Calculated properties

the aqueous equilibrium [Pt(H2O)4]²⁺ + C3H2O4²⁻ ⇌ [Pt(C3H2O4)(H2O)2] + 2 H2O, ligand, in any protonation state: malonate by DLPNO-CCSD(T)/CBS//B3LYP-D4 plus ωB97M-V/SMD solvation with no outer waters (remark: the same calculation in ωB97M-V/SMD missed its lab check; the method's mean absolute error on like measurements is 9.5 log units; a structure keeps a stray imaginary mode) → log10 of the binding constant at 25 °C 29.0
the aqueous equilibrium [Co(H2O)6]²⁺ + C6H5O3⁻ ⇌ [Co(C6H5O3)(H2O)4]⁺ + 2 H2O, ligand, in any protonation state: maltolate by PBE0-D3(BJ)/SMD//B3LYP-D4 with no outer waters (remark: the same calculation in ωB97M-V/SMD missed its lab check; the method's mean absolute error on like measurements is 8.8 log units) → log10 of the binding constant at 25 °C 14.3
the aqueous equilibrium [Ru(NO3)(H2O)5]²⁺ + NO3⁻ ⇌ [Ru(NO3)2(H2O)4]⁺ + H2O, ligand, in any protonation state: nitrate by ωB97M-V/SMD//B3LYP-D4 with 12 explicit outer waters (remark: this method missed its lab check; the method's mean absolute error on like measurements is 1.8 log units) → log10 of the binding constant at 25 °C -2.3, standard Gibbs energy of reaction at 25 °C 13.0 kJ/mol
reaction of [Fe(H$_2$O)$_6$]³⁺ with C$_2$H$_3$N in water to yield [Fe(C$_2$H$_3$N)(H$_2$O)$_5$]³⁺ and H$_2$O, ligand, in any protonation state: acetonitrile by r2SCAN-D4/SMD//B3LYP-D4 with 12 explicit outer waters (remark: the same calculation in ωB97M-V/SMD missed its lab check; the method's mean absolute error on like measurements is 1.9 log units; a structure keeps a stray imaginary mode) → log10 of the binding constant at 25 °C -2.1
reaction of [Ga(C$_3$H$_4$N$_2$)(H$_2$O)$_5$]³⁺ with C$_3$H$_4$N$_2$ in water to yield [Ga(C$_3$H$_4$N$_2$)$_2$(H$_2$O)$_4$]³⁺ and H$_2$O, ligand, in any protonation state: imidazole by r2SCAN-D4/SMD//B3LYP-D4 with 12 explicit outer waters (remark: the same calculation in ωB97M-V/SMD missed its lab check; the method's mean absolute error on like measurements is 1.9 log units) → log10 of the binding constant at 25 °C 3.2
aqueous-phase ligand exchange between [VCl$_5$(H$_2$O)] and Cl⁻ yielding [VCl$_6$]⁻ + H$_2$O by PBE0-D3(BJ)/SMD//B3LYP-D4 with no outer waters (remark: the same calculation in ωB97M-V/SMD missed its lab check; the method's mean absolute error on like measurements is 8.8 log units) → log10 of the binding constant at 25 °C 9.0
reaction of [In(H$_2$O)$_6$]³⁺ with C$_2$H$_3$N$_3$ in water to yield [In(C$_2$H$_3$N$_3$)(H$_2$O)$_5$]³⁺ and H$_2$O, ligand, in any protonation state: 1,2,4-triazole by LC-ωPBE-D3(BJ)/SMD//B3LYP-D4 with no outer waters (remark: the same calculation in ωB97M-V/SMD missed its lab check; the method's mean absolute error on like measurements is 8.8 log units) → log10 of the binding constant at 25 °C 2.5
BiCl$_2$(H$_2$O)$_6$+ + Cl- = BiCl$_3$(H$_2$O)$_3$ + 3 H$_2$O (aqueous) by DLPNO-CCSD(T)/CBS//B3LYP-D4 plus ωB97M-V/SMD solvation with no outer waters (remark: the same calculation in ωB97M-V/SMD missed its lab check; the method's mean absolute error on like measurements is 9.5 log units) → log10 of the binding constant at 25 °C 13.6
aqueous complexation reaction [Ni(H$_2$O)$_6$]2+ + C$_6$H$_5$N$_3$ = [Ni(C$_6$H$_5$N$_3$)(H$_2$O)$_5$]2+ + H$_2$O, ligand, in any protonation state: benzotriazole by LC-ωPBE-D3(BJ)/SMD//B3LYP-D4 with no outer waters (remark: the same calculation in ωB97M-V/SMD missed its lab check; the method's mean absolute error on like measurements is 8.8 log units) → log10 of the binding constant at 25 °C 3.2
aqueous ligand substitution [Ru(H$_2$O)$_6$]³⁺ + C$_4$H$_{13}$N$_3$ → [Ru(C$_4$H$_{13}$N$_3$)(H$_2$O)$_3$]³⁺ + 3 H$_2$O, ligand, in any protonation state: diethylenetriamine by ωB97M-V/SMD//B3LYP-D4 with 12 explicit outer waters (remark: this method missed its lab check; the method's mean absolute error on like measurements is 1.8 log units) → log10 of the binding constant at 25 °C 29.5, standard Gibbs energy of reaction at 25 °C -168.3 kJ/mol
aqueous equilibrium [Ti(H2O)7]⁴⁺ + Cl⁻ ⇌ [TiCl(H2O)5]³⁺ + 2 H2O by r2SCAN-D4/SMD//B3LYP-D4 with no outer waters (remark: the same calculation in ωB97M-V/SMD missed its lab check; the method's mean absolute error on like measurements is 8.8 log units) → log10 of the binding constant at 25 °C 17.2
the aqueous equilibrium [BF3(H2O)] + F⁻ ⇌ [BF4]⁻ + H2O by ωB97M-V/SMD//B3LYP-D4 with 12 explicit outer waters (remark: this method missed its lab check; the method's mean absolute error on like measurements is 1.8 log units) → log10 of the binding constant at 25 °C 4.1, standard Gibbs energy of reaction at 25 °C -23.4 kJ/mol
complexation equilibrium [Pd(H$_2$O)$_4$]²⁺ + CH$_2$N$_5$⁻ ⇌ [Pd(CH$_3$N$_5$)(OH)(H$_2$O)$_2$]⁺ + H$_2$O in water, ligand, in any protonation state: 5-aminotetrazolate by r2SCAN-D4/SMD//B3LYP-D4 with 12 explicit outer waters (remark: the same calculation in ωB97M-V/SMD missed its lab check; the method's mean absolute error on like measurements is 1.9 log units; a structure keeps a stray imaginary mode) → log10 of the binding constant at 25 °C 10.2
aqueous-phase ligand exchange between [TeF$_4$(H$_2$O)] and F⁻ yielding [TeF$_5$]⁻ + H$_2$O by LC-ωPBE-D3(BJ)/SMD//B3LYP-D4 with no outer waters (remark: the same calculation in ωB97M-V/SMD missed its lab check; the method's mean absolute error on like measurements is 8.8 log units) → log10 of the binding constant at 25 °C 20.2
the aqueous equilibrium [VO(H2O)5]²⁺ + Cl⁻ ⇌ [VOCl(H2O)4]⁺ + H2O by LC-ωPBE-D3(BJ)/SMD//B3LYP-D4 with no outer waters (remark: the same calculation in ωB97M-V/SMD missed its lab check; the method's mean absolute error on like measurements is 8.8 log units) → log10 of the binding constant at 25 °C 10.3
complexation reaction [Cu(H$_2$O)$_4$]⁺ + C$_4$H$_5$NO$_4$²⁻ → [Cu(C$_4$H$_5$NO$_4$)(H$_2$O)]⁻ + 3 H$_2$O in water, ligand, in any protonation state: L-aspartate by r2SCAN-D4/SMD//B3LYP-D4 with no outer waters (remark: the same calculation in ωB97M-V/SMD missed its lab check; the method's mean absolute error on like measurements is 8.8 log units) → log10 of the binding constant at 25 °C 14.8
formation of [Ru(H$_2$NSO$_3$)(H$_2$O)$_5$]²⁺ from [Ru(H$_2$O)$_6$]³⁺ and H$_2$NSO$_3$⁻ in aqueous solution with release of H$_2$O, ligand, in any protonation state: sulfamate by ωB97M-V/SMD//B3LYP-D4 with 12 explicit outer waters (remark: this method missed its lab check; the method's mean absolute error on like measurements is 1.8 log units) → log10 of the binding constant at 25 °C 4.8, standard Gibbs energy of reaction at 25 °C -27.1 kJ/mol
aqueous-phase ligand exchange between [GaCl$_3$(H$_2$O)] and Cl⁻ yielding [GaCl$_4$]⁻ + H$_2$O by ωB97M-V/SMD//B3LYP-D4 with 12 explicit outer waters (remark: this method missed its lab check; the method's mean absolute error on like measurements is 1.8 log units) → log10 of the binding constant at 25 °C -3.0, standard Gibbs energy of reaction at 25 °C 16.8 kJ/mol
reaction of [Fe(C$_3$H$_4$N$_2$)(H$_2$O)$_5$]³⁺ with C$_3$H$_4$N$_2$ in water to yield [Fe(C$_3$H$_4$N$_2$)$_2$(H$_2$O)$_4$]³⁺ and H$_2$O, ligand, in any protonation state: imidazole by ωB97M-V/SMD//B3LYP-D4 with 12 explicit outer waters (remark: this method missed its lab check; the method's mean absolute error on like measurements is 1.8 log units) → log10 of the binding constant at 25 °C 5.3, standard Gibbs energy of reaction at 25 °C -30.3 kJ/mol
F⁻ coordination to aqueous [SnF$_2$(H$_2$O)$_4$]²⁺ forming [SnF$_3$(H$_2$O)$_3$]⁺ and releasing H$_2$O by DLPNO-CCSD(T)/CBS//B3LYP-D4 plus ωB97M-V/SMD solvation with no outer waters (remark: the same calculation in ωB97M-V/SMD missed its lab check; the method's mean absolute error on like measurements is 9.5 log units) → log10 of the binding constant at 25 °C 29.9
the aqueous equilibrium [Au(NH3)(H2O)3]³⁺ + NH3 ⇌ [Au(NH3)2(H2O)2]³⁺ + H2O by r2SCAN-D4/SMD//B3LYP-D4 with no outer waters (remark: the same calculation in ωB97M-V/SMD missed its lab check; the method's mean absolute error on like measurements is 8.8 log units) → log10 of the binding constant at 25 °C 20.3
substitution of H2O in [RuF(H2O)5]²⁺ by F⁻ to give [RuF2(H2O)4]⁺ in water by PBE0-D3(BJ)/SMD//B3LYP-D4 with no outer waters (remark: the same calculation in ωB97M-V/SMD missed its lab check; the method's mean absolute error on like measurements is 8.8 log units) → log10 of the binding constant at 25 °C 18.4
formation of [In(NCS)(H$_2$O)$_5$]²⁺ from [In(H$_2$O)$_6$]³⁺ and NCS⁻ in aqueous solution with release of H$_2$O, ligand, in any protonation state: thiocyanate by PBE0-D3(BJ)/SMD//B3LYP-D4 with no outer waters (remark: the same calculation in ωB97M-V/SMD missed its lab check; the method's mean absolute error on like measurements is 8.8 log units) → log10 of the binding constant at 25 °C 10.1
formation of [Fe(H$_2$PO$_2$)(H$_2$O)$_5$]²⁺ from [Fe(H$_2$O)$_6$]³⁺ and H$_2$PO$_2$⁻ in aqueous solution with release of H$_2$O, ligand, in any protonation state: hypophosphite by ωB97M-V/C-PCM//B3LYP-D4 with no outer waters (remark: the same calculation in ωB97M-V/SMD missed its lab check) → log10 of the binding constant at 25 °C 21.7
the aqueous equilibrium [Pd(H2O)4]²⁺ + C3H4N2 ⇌ [Pd(C3H4N2)(H2O)3]²⁺ + H2O, ligand, in any protonation state: imidazole by PBE0-D3(BJ)/SMD//B3LYP-D4 with 12 explicit outer waters (remark: the same calculation in ωB97M-V/SMD missed its lab check; the method's mean absolute error on like measurements is 2.2 log units; a structure keeps a stray imaginary mode) → log10 of the binding constant at 25 °C 12.7
reaction of [Ir(NH$_3$)(H$_2$O)$_5$]³⁺ with NH$_3$ in water to yield [Ir(NH$_3$)$_2$(H$_2$O)$_4$]³⁺ and H$_2$O by LC-ωPBE-D3(BJ)/SMD//B3LYP-D4 with no outer waters (remark: the same calculation in ωB97M-V/SMD missed its lab check; the method's mean absolute error on like measurements is 8.8 log units) → log10 of the binding constant at 25 °C 15.8
reaction [Pb(H$_2$O)$_6$]²⁺ + SO$_4$²⁻ ⇌ [Pb(SO$_4$)(H$_2$O)$_3$] + 3 H$_2$O in aqueous solution, ligand, in any protonation state: sulfate by PBE0-D3(BJ)/SMD//B3LYP-D4 with no outer waters (remark: the same calculation in ωB97M-V/SMD missed its lab check; the method's mean absolute error on like measurements is 8.8 log units) → log10 of the binding constant at 25 °C 12.3
the aqueous equilibrium [Co(H2O)6]³⁺ + C6H4N3⁻ ⇌ [Co(C6H4N3)(H2O)5]²⁺ + H2O, ligand, in any protonation state: benzotriazole by r2SCAN-D4/SMD//B3LYP-D4 with 12 explicit outer waters (remark: the same calculation in ωB97M-V/SMD missed its lab check; the method's mean absolute error on like measurements is 1.9 log units; a ligand is largely a radical, so the oxidation state is only formal; a species' energy may be somewhat high, as it was relaxed in another filling of its open shell) → log10 of the binding constant at 25 °C -5.6
the aqueous equilibrium [Ru(H2O)6]³⁺ + N2H4 ⇌ [Ru(N2H4)(H2O)5]³⁺ + H2O, ligand, in any protonation state: hydrazine by r2SCAN-D4/SMD//B3LYP-D4 with no outer waters (remark: the same calculation in ωB97M-V/SMD missed its lab check; the method's mean absolute error on like measurements is 8.8 log units) → log10 of the binding constant at 25 °C 15.3
the aqueous equilibrium [Ca(H2O)9]²⁺ + F⁻ ⇌ [CaF(H2O)7]⁺ + 2 H2O by PBE0-D3(BJ)/SMD//B3LYP-D4 with no outer waters (remark: the same calculation in ωB97M-V/SMD missed its lab check; the method's mean absolute error on like measurements is 8.8 log units) → log10 of the binding constant at 25 °C 15.8
aqueous complexation reaction [Pb(NH$_3$)$_4$(H$_2$O)]2+ + NH$_3$ = [Pb(NH$_3$)$_5$]2+ + H$_2$O by ωB97M-V/SMD//B3LYP-D4 with no outer waters (remark: this method missed its lab check; the method's mean absolute error on like measurements is 8.1 log units) → log10 of the binding constant at 25 °C -0.2, standard Gibbs energy of reaction at 25 °C 1.2 kJ/mol
aqueous complexation reaction [Ni(H$_2$O)$_6$]2+ + CH$_4$N$_2$S = [Ni(CH$_4$N$_2$S)(H$_2$O)$_5$]2+ + H$_2$O, ligand, in any protonation state: thiourea by ωB97M-V/C-PCM//B3LYP-D4 with no outer waters (remark: the same calculation in ωB97M-V/SMD missed its lab check) → log10 of the binding constant at 25 °C 0.7